First-principles data

We ran LAK on r²SCAN geometries on an H atom (neighbours Zn at 1.69 Å (which has 4 O), Ga at 2.18 Å (4 O); nearest O at 2.23 and 2.27 Å) at interstitial H (charge 0; as H on metal; nearest metals Zn at 1.7 Å, Ga at 2.2 Å, Zn at 2.8 Å, Ga at 2.8 Å and Ga at 3.0 Å) in amorphous InGaZnO₄ (remark: a learned potential made the glass; this form is never the stable one in HSE06) and found that its s-projected atomic spin population (PAW sphere) is 0.212 electrons.